amorphous oxide of In and Ga in the atomic ratio 2:1, O atom (bonded to 4 In; 2.89 Å from the defect) at interstitial H (charge -1; as a hydroxyl; nearest metals In at 2.4 Å, Ga at 2.4 Å, In at 2.6 Å, In at 2.6 Å and In at 3.1 Å)
functional: r²SCAN
remark: not checked against measurements; a learned potential made the glass; metals trap two of the electrons, and in HSE06 such forms are almost never as stable as charge +1; includes a lasting rearrangement of the glass; without the cell's charged background, about 0.2 eV higher per unit of positive charge; with the core hole its sign may differ
initial-state O 1s binding-energy shift (relative to its element's mean in the defect-free film): 0.55 eV
initial-state O 1s binding-energy shift (relative to the same atom without the defect): 0.14 eV

amorphous oxide of In and Ga in the atomic ratio 1:5, O atom (of a hydroxyl; neighbours Ga at 2.03 Å (which has 3 O), Ga at 2.05 Å (5 O), Ga at 2.18 Å (5 O); H at 0.987 Å; 0.99 Å from the defect) at interstitial H (charge -1; as a hydroxyl; nearest metals Ga at 2.5 Å, Ga at 2.5 Å, Ga at 2.6 Å, Ga at 2.6 Å and Ga at 3.0 Å)
functional: r²SCAN
remark: not checked against measurements; a learned potential made the glass; metals trap two of the electrons, and in HSE06 such forms are almost never as stable as charge +1; without the cell's charged background, about 0.2 eV higher per unit of positive charge; with the core hole its sign may differ
initial-state O 1s binding-energy shift (relative to its element's mean in the defect-free film): 0.99 eV
initial-state O 1s binding-energy shift (relative to the same atom without the defect): 1.39 eV